Calculated properties

crystal	symmetry	method	mean atomic volume [Å^3/atom]
Ba1 Hf1 S3	#167	r²SCAN	24.7
As1 Cu1 Se3 Tl1	#11	r2SCAN+rVV10	24.0
Ca6Mg2In	P-3m1	r²SCAN	34.0
As5 Bi1 La6	#12	r2SCAN+rVV10	30.5
In8 Ni4 Sc1	#139	r²SCAN	18.2
Fe1 Ir1 Mo1 Ni1	#119	r²SCAN	13.0
Ba2Pt2In	C2/c	r²SCAN	27.6
Mg2 Na2 O3	#14	r²SCAN	12.8
Ag1 As1 S3 Zn1	#9	r²SCAN	21.0
Ca6 N1 O1 Sb2	#225	r²SCAN	22.3
O12 Sb1 Tl2 U3	#12	r2SCAN+U	18.7
Cr1 Pd1	#62	r²SCAN	14.8